Simulation summary

Ni2Ir3Ga3 [R-3m], (10-11) surface, slab: large by DFT-r2SCAN => energy of adsorption of H2O (r²SCAN meta-GGA) -0.50 eV, energy of adsorption of NH3 (r²SCAN meta-GGA) -0.95 eV, adsorption energy of H2O relative to that of NH3 at the r²SCAN level 0.45 eV
RuSi2 [C2/m], (10-1) surface, slab: large by DFT-r2SCAN => energy of adsorption of H2O (r²SCAN meta-GGA) -0.84 eV, energy of adsorption of NH3 (r²SCAN meta-GGA) -1.41 eV, adsorption energy of H2O relative to that of NH3 at the r²SCAN level 0.57 eV
B2IrRh [P-6m2], slab: large by DFT-r2SCAN => energy of adsorption of H2O (r²SCAN meta-GGA) -0.60 eV
BCuIr2 [P6_3/mmc], (0001) face, slab: large by DFT-r2SCAN => energy of adsorption of H2O (r²SCAN meta-GGA) -0.56 eV, energy of adsorption of NH3 (r²SCAN meta-GGA) -1.21 eV, adsorption energy of H2O relative to that of NH3 at the r²SCAN level 0.65 eV
BGe30Ni26Pt6Sb [Pm], (0 1 1) face, slab: large by DFT-r2SCAN => energy of adsorption of H2O (r²SCAN meta-GGA) -0.55 eV, energy of adsorption of NH3 (r²SCAN meta-GGA) -1.31 eV, adsorption energy of H2O relative to that of NH3 at the r²SCAN level 0.76 eV
B2CdIr5MgNi [P4_2/mnm], (1 1 0) face by DFT-r2SCAN => energy of adsorption of H2O (r²SCAN meta-GGA) -0.86 eV, energy of adsorption of NH3 (r²SCAN meta-GGA) -0.92 eV, adsorption energy of H2O relative to that of NH3 at the r²SCAN level 0.060 eV
WC-type molybdenum monocarbide, (10-10) face, slab: large by DFT-r2SCAN => energy of adsorption of H2O (r²SCAN meta-GGA) -1.04 eV, energy of adsorption of NH3 (r²SCAN meta-GGA) -1.14 eV, adsorption energy of H2O relative to that of NH3 at the r²SCAN level 0.10 eV
GeRh2Si [Pmc2_1], (1 1 0) face, slab: large by DFT-r2SCAN => energy of adsorption of H2O (r²SCAN meta-GGA) -0.57 eV, energy of adsorption of NH3 (r²SCAN meta-GGA) -1.03 eV, adsorption energy of H2O relative to that of NH3 at the r²SCAN level 0.46 eV